Crystal & Space group & System & Theory & Tensile surface stress averaged over directions [N/m] \\
\hline
ScNi2Si2 & No. 139 & (101) face, terminated by a half layer of Sc, with Ni beneath & r2SCAN & 0.4 \\
D019 Co3Pt & - & (10-10) face, Pt-terminated, with Co beneath & r2SCAN & 2.4 \\
Bi3GeS6 & No. 36 & (110) face, S-terminated, with Bi beneath & r2SCAN+rVV10 & 0.3 \\
HoOs2Si2 & No. 139 & (101) face, terminated by a half layer of Ho, with Os beneath & r2SCAN & 0.7 \\
GdAl2Si2 & No. 164 & (10-11) face, Al-terminated, with Si beneath & r2SCAN & 0.1 \\
Cu2MnGeSe4 & Pmn21 & (110) surface, ending in MnSe over CuSe & r2SCAN & -0.4 \\
SrCu2O4 & No. 88 & (001) face, terminated by a half layer of Cu, with 2 O beneath & r2SCAN & 0.2 \\
La6SiP4 & No. 63 & (001) face, terminated by a half layer of LaSi, with La beneath & r2SCAN+rVV10 & 0.1 \\
FeCo3Al2 & No. 123 & (100) face, terminated by a half layer of FeAl2, with 3 Co beneath & r2SCAN & 2.7 \\
zircon-type TbCrO4 & - & (110) face, terminated by 2 O, with TbCr, pattern: 1 of 2 that end so beneath & r2SCAN & 1.4 \\
zinc-blende HgSe & - & (110) face, HgSe-terminated, with HgSe beneath & r2SCAN+rVV10 & 0.4 \\
Ag2HfTe3 & No. 12 & (100) face, Ag-terminated, with Te beneath & r2SCAN+rVV10 & -0.3 \\
ScNi4Sn & No. 216 & (100) face, terminated by a half layer of Sc, with 2 Ni beneath & r2SCAN & 1.5 \\
CuV3O8 & No. 2 & (10-2) face, O-terminated, with O beneath & r2SCAN & 0.2 \\
ErPtBi & F-43m & (100) surface, ending in half a plane of Pt over ErBi & r2SCAN & 0.3 \\
Eu2PdH4 & No. 62 & (001) face, EuPdH-terminated, with H beneath & r2SCAN & 0.8 \\
Li2B10H10 & P6422 & (0001) surface, ending in 2 H over Li & r2SCAN & 0.0 \\
double perovskite Sr2LuIrO6 & - & (010) face, O-terminated, with O beneath & r2SCAN & -0.2 \\
Rb2KBiF6 & No. 225 & (100) face, terminated by a half layer of Rb, with F beneath & r2SCAN & -0.1 \\
Ru5Si3 & No. 55 & (100) face, terminated by a half layer of RuSi, with Si beneath & r2SCAN & 3.1 \\
SrIr2GaSi & No. 129 & (112) face, Si-terminated, with Ir beneath & r2SCAN & 1.7 \\
InGa2As3 & Cc & (010) surface, ending in InGaAs over As & r2SCAN+rVV10 & 0.5 \\
SrPdIn4 & No. 63 & (010) face, terminated by a half layer of In, with In beneath & r2SCAN & 0.4 \\
CeSb & No. 225 & (100) face, CeSb-terminated, with CeSb beneath & r2SCAN+rVV10 & 0.7 \\